{"formula": "MoVTe4", "sg": "#187", "case": "lattice parameters set to WMoTe4 values", "xc": "r2SCAN+rVV10", "magnetic moment [μ_B/atom]": 0.17}
{"formula": "NiMg3O4", "sg": "#221", "xc": "LDA+U", "remark": "not the ground state; doubtful", "magnetic moment [μ_B/atom]": 0.25}
{"formula": "Cr3VC4", "sg": "#47", "xc": "PBE", "magnetic moment [μ_B/atom]": 0.39}
{"formula": "RbCoF4", "sg": "Amm2", "xc": "r2SCAN", "magnetic moment [μ_B/atom]": 0.22}
{"formula": "CuCrO2", "sg": "C2/m", "case": "+0.8% uniaxial strain along [001]", "xc": "LDA+U", "magnetic moment [μ_B/atom]": 0.00}
{"formula": "Ga3Er", "sg": "#221", "case": "pressure: 15 GPa", "xc": "WC", "magnetic moment [μ_B/atom]": 0.61}
{"formula": "FeNi3", "sg": "#59", "case": "under +3% shear between [100] and [001]", "xc": "PBE", "magnetic moment [μ_B/atom]": 1.18, "experiment": "unstrained FeNi3 (Cu3Au type, Pm-3m): saturation moment per atom 1.2 μB (ordered, approximate)"}
{"formula": "PbMn6GeC2", "sg": "#123", "xc": "PBE", "magnetic moment [μ_B/atom]": 0.79}
{"formula": "VMg3O4", "sg": "#221", "xc": "r2SCAN", "magnetic moment [μ_B/atom]": 0.00}
{"formula": "Mn3AgN", "sg": "P-4m2", "xc": "PBEsol", "magnetic moment [μ_B/atom]": 0.00}
{"formula": "VMoN2", "sg": "#123", "case": "lattice parameters set to NbVN2 values", "xc": "WC", "magnetic moment [μ_B/atom]": 0.11}
{"formula": "ErS (erbium monosulfide)", "sg": "#194", "xc": "PBEsol", "magnetic moment [μ_B/atom]": 1.09}
{"formula": "MoCrB4", "sg": "P6/mmm", "xc": "PBEsol", "magnetic moment [μ_B/atom]": 0.00}
{"formula": "Nb2TiVO8", "sg": "Cm", "case": "+0.75% uniaxial strain along [001]", "xc": "PBE", "magnetic moment [μ_B/atom]": 0.19}
{"formula": "TaPb2FeO6", "sg": "#225", "case": "uniaxial strain ∥ [001]: -2%", "xc": "PBE", "remark": "not the ground state", "magnetic moment [μ_B/atom]": 0.48}
{"formula": "K3NiF6 (tripotassium hexafluoronickelate)", "sg": "#2", "xc": "PBE+U", "magnetic moment [μ_B/atom]": 0.30}
{"formula": "VTaTi2ZrN5", "sg": "#44", "case": "uniaxial strain ∥ [001]: -3%", "xc": "PBE", "magnetic moment [μ_B/atom]": 0.13}
{"formula": "VMoS4", "sg": "#187", "xc": "PBE", "magnetic moment [μ_B/atom]": 0.12}
{"formula": "Ni", "sg": "Fm-3m", "xc": "rSCAN", "magnetic moment [μ_B/atom]": 0.71, "experiment": "saturation moment per atom 0.604 μB (fcc)"}
{"formula": "Fe3SO6", "sg": "#146", "case": "pressure: 5 GPa", "xc": "HSEsol", "magnetic moment [μ_B/atom]": 0.40}
{"formula": "NbMn2NiO8", "sg": "#15", "xc": "PBE+U", "magnetic moment [μ_B/atom]": 0.58}
{"formula": "CoRh", "sg": "#187", "xc": "PBEsol", "magnetic moment [μ_B/atom]": 1.22}
{"formula": "VHfO4", "sg": "#113", "xc": "r2SCAN", "magnetic moment [μ_B/atom]": 0.17}
{"formula": "RuSc2LaO6", "sg": "#146", "case": "under +4.5% shear between [0001] and [1-100]", "xc": "PBEsol", "magnetic moment [μ_B/atom]": 0.10}